DFT results

Q: What does r2SCAN+rVV10 give for O vacancy close to the Ge(001)/GeO₂ interface (0.6 Å into the amorphous GeO2 from interface 1, total charge 0, reaction: among the atoms of Ge-Ge + NH3, a step that breaks N-H and forms Ge-H) (remark: one path at one site in one model; an end point may not be fully relaxed; the path dips below its start; not checked against measurements)?
A: The reaction energy (final less initial state) is 0.05 eV.